Simulation summary

crystal	symmetry	case	functional	remark	result
InBAlAs3	#44	(100)-oriented surface, 9.6 Å thick	DFT (LDA)	doubtful: it includes the strain energy of another functional's geometry	surface energy 0.69 J/m²
NiAs2	-	(111) film, about 10 Å thick, with P for the outermost As	WC	-	calculated band gap 0.00 eV
GeSi2	P-1	-	DFT-PBE	-	calculated widest gap near the Fermi level 0.517 eV; calculated gap between filled and empty levels 0.517 eV
CdAg	#187	(11-20)-oriented surface, 10.5 Å thick	DFT-PBE	doubtful: it includes the strain energy of another functional's geometry	surface energy 0.64 J/m²
antifluorite PbMg2	-	(111)-oriented surface, 15.9 Å thick	DFT-PBEsol	-	density of states within about 0.2 eV of the Fermi level 0.084 states/eV per atom
SnSi2	#119	(100)-oriented surface, 8.2 Å film with H-terminated surfaces	DFT (r2SCAN)	-	distance between the film's outermost nuclei other than H 6.256 Å; shortest distance between two atoms other than H 2.346 Å
CoSi2	#166	gold incorporated on the cobalt sublattice, -1% biaxial strain in the (111) plane, 1/8 doping	DFT-PBEsol	-	density of states within about 0.4 eV of the Fermi level 0.281 states/eV per atom
ordered Ge0.5Si0.5O2	#14	(001)-oriented surface, 7.0 Å thick	DFT-PBEsol	-	ionization potential 7.18 eV
2H-WTe2	#194	2D form, 4L	r2SCAN+rVV10	doubtful	hole mass (harmonic mean over directions) 0.383 m_e
gamma-TaNO	-	(100)-oriented surface, 12.4 Å thick	rSCAN	-	ionization potential 7.22 eV
TaVO4	#65	(010)-oriented surface, 10.1 Å thick	DFT-PBE	-	mean distance to the nearest neighbour 1.972 Å; distance between the film's outermost nuclei 9.315 Å; shortest distance between two atoms 1.924 Å
YCl3	C2/m	sheet, 1 layer	PBE+D3(BJ)	-	calculated band gap 5.00 eV